Simulation summary

When Cl diffusion along the Σ3 (110) twist grain boundary in bcc Mo is calculated with PBEsol (remark: the same calculation in r2SCAN missed its lab check), the Ea along [1-12], with any defect formation energy included is 2.67 eV, the Ea along [1-1-1], with any defect formation energy included is 2.72 eV, the activation energy difference relative to bulk diffusion, along the easiest direction is -0.50 eV and the activation energy of the triple product sδD_gb minus that of bulk diffusion (easiest direction) is -1.00 eV.
When diffusion of Mo along the coincidence interface between Rh(111) and N-terminated TiN(111) (matched at 16:13 surface cells, rotated by 13.9°, TiN strained by -0.4% and -0.4%) is calculated with RPBE (remark: the same calculation in r2SCAN missed its lab check; an idealized interface), the Ea along [-101], with any defect formation energy included is 2.19 eV, the Ea along [1-21], with any defect formation energy included is 2.19 eV, the activation energy difference relative to bulk diffusion, along the easiest direction is -1.49 eV and the activation energy of the triple product sδD_gb minus that of bulk diffusion (easiest direction) is -1.96 eV.
We ran r2SCAN on Mo diffusion along the coincidence interface of Cu(111) with β-Si3N4(0001) (matched at 9:1 surface cells, rotated by 0°, Si3N4 strained by -0.3% and -0.3%) (remark: this method missed its lab check; an idealized interface) and found that its Ea along [-101], with any defect formation energy included is 1.63 eV, its Ea along [1-21], with any defect formation energy included is 1.63 eV, its activation energy difference relative to bulk diffusion, along the easiest direction is -0.34 eV and its activation energy of the triple product sδD_gb minus that of bulk diffusion (easiest direction) is -0.97 eV.
We ran r2SCAN on S diffusion in the fcc Ir matrix, away from grain boundaries (remark: this method missed its lab check) and found that its Arrhenius activation energy for diffusion, including any point-defect formation term is 2.72 eV.
We ran PBEsol on Cu diffusion along the coincidence interface of Ru(0001) with O-terminated α-quartz SiO2(0001) (matched at 13:4 surface cells, rotated by 13.9°, SiO2 strained by -0.9% and -0.9%) (remark: the same calculation in r2SCAN missed its lab check; an idealized interface) and found that its Ea along [2-1-10], with any defect formation energy included is 1.22 eV, its Ea along [01-10], with any defect formation energy included is 1.22 eV, its activation energy difference relative to bulk diffusion, along the easiest direction is -3.80 eV and its activation energy of the triple product sδD_gb minus that of bulk diffusion (easiest direction) is -4.80 eV.
We ran r2SCAN on C diffusion along the Ir(111)/N-terminated WC-type TaN(0001) coincidence interface (matched at 16:13 surface cells, rotated by 13.9°, TaN strained by 2.7% and 2.7%) (remark: this method missed its lab check; an idealized interface) and found that its Ea along [-101], with any defect formation energy included is 1.68 eV, its Ea along [1-21], with any defect formation energy included is 1.68 eV, its activation energy difference relative to bulk diffusion, along the easiest direction is 0.13 eV and its activation energy of the triple product sδD_gb minus that of bulk diffusion (easiest direction) is -1.89 eV.
When Ta self-diffusion along the Σ7 (321)[-111] symmetric tilt grain boundary in bcc Ta is calculated with PBEsol (remark: the same calculation in r2SCAN missed its lab check; metastable, as the host can rebuild around the defect), the Ea along [-111], with any defect formation energy included is 2.12 eV.
We ran r2SCAN on O diffusion along the coincidence interface of Ru(0001) with TiN(001) (matched at 16:11 surface cells, rotated by 4.3°, TiN strained by 3.1% and -0.2%) (remark: this method missed its lab check; an idealized interface) and found that its Ea along [2-1-10], with any defect formation energy included is 1.84 eV, its Ea along [01-10], with any defect formation energy included is 1.84 eV, its activation energy difference relative to bulk diffusion, along the easiest direction is 0.71 eV and its activation energy of the triple product sδD_gb minus that of bulk diffusion (easiest direction) is -1.62 eV.
When N diffusion along the coincidence interface of Ru(0001) with Si-terminated 3C-SiC(111) (matched at 4:3 surface cells, rotated by 30°, SiC strained by 1.4% and 1.4%) is calculated with PBEsol (remark: the same calculation in r2SCAN missed its lab check; an idealized interface), the Ea along [2-1-10], with any defect formation energy included is 1.66 eV, the Ea along [01-10], with any defect formation energy included is 1.66 eV, the activation energy difference relative to bulk diffusion, along the easiest direction is 0.59 eV and the activation energy of the triple product sδD_gb minus that of bulk diffusion (easiest direction) is -1.06 eV.
When Ni diffusion along the coincidence interface of Rh(111) with Al-terminated α-Al2O3(0001) (matched at 3:1 surface cells, rotated by 30°, Al2O3 strained by -2.2% and -2.2%) is calculated with RPBE (remark: the same calculation in r2SCAN missed its lab check; an idealized interface; the cell's two interfaces act on each other across the thin layer), the Ea along [-101], with any defect formation energy included is 2.29 eV, the Ea along [1-21], with any defect formation energy included is 2.29 eV, the activation energy difference relative to bulk diffusion, along the easiest direction is -0.91 eV and the activation energy of the triple product sδD_gb minus that of bulk diffusion (easiest direction) is -1.06 eV.
When O diffusion along the coincidence interface of Ru(0001) with Ta-terminated WC-type TaN(0001) (matched at 16:13 surface cells, rotated by 13.9°, TaN strained by 2.2% and 2.2%) is calculated with PBEsol (remark: the same calculation in r2SCAN missed its lab check; an idealized interface), the Ea along [2-1-10], with any defect formation energy included is 1.97 eV, the Ea along [01-10], with any defect formation energy included is 1.97 eV, the activation energy difference relative to bulk diffusion, along the easiest direction is 0.93 eV and the activation energy of the triple product sδD_gb minus that of bulk diffusion (easiest direction) is -2.89 eV.
When hydrogen interfacial diffusion at the coincidence-lattice interface of Cu(111) against Al-terminated Al2O3(0001) in its α phase (matched at 13:4 surface cells, rotated by 13.9°, Al2O3 strained by -4.2% and -4.2%) is calculated with r2SCAN (remark: this method missed its lab check; an idealized interface; the cell's two interfaces act on each other across the thin layer), the Ea along [-101], with any defect formation energy included is 0.39 eV, the Ea along [1-21], with any defect formation energy included is 0.39 eV, the activation energy difference relative to bulk diffusion, along the easiest direction is 0.03 eV and the activation energy of the triple product sδD_gb minus that of bulk diffusion (easiest direction) is -0.46 eV.